{"formula": "LaSr2NaSe4", "sg": "#10", "case": "-1% isotropic strain within the (001) plane", "xc": "HSE06", "calculated band gap E_g [eV]": 2.23}
{"formula": "TiAlC2", "sg": "P4/mmm", "xc": "RPA@r2SCAN", "remark": "doubtful: it includes the strain energy of another functional's geometry", "formation enthalpy [eV/atom]": -0.14}